{"formula": "monoclinic CoPdSi2", "sg": "P2_1/m, monoclinic", "case": "1/1 superlattice", "xc": "GGA-PBEsol", "density of states within about 0.4 eV of the Fermi level [states/eV per atom]": 0.314}